PBEsol on HSE06 geometries run on amorphous InGa3Zn2O8 with an amorphous Al2O3 overlayer, O vacancy with added 2 H (charge +2; 0.9 Å into the amorphous InGa3Zn2O8 from the interface; nearest its centre are O at 1.7 Å, H at 1.8 Å and O at 1.8 Å) in a stack (remark: atoms' shifts narrowly missed their lab check; one small model of the interface; includes a wider rearrangement of the stack) finished: initial-state Ga 2p BE with the defect minus that without it, for one atom 2.9 Å from the defect center = 0.39 eV, initial-state O 1s BE with the defect minus that without it, for one atom 3.1 Å from the defect center = -0.04 eV, initial-state O 1s BE with the defect minus that without it, for one atom 3.3 Å from the defect center = 0.67 eV, initial-state Ga 2p BE with the defect minus that without it, for one atom 3.4 Å from the defect center = -0.23 eV, initial-state O 1s BE with the defect minus that without it, for one atom 3.4 Å from the defect center = 0.21 eV, initial-state O 1s BE with the defect minus that without it, for one atom 3.6 Å from the defect center = 0.16 eV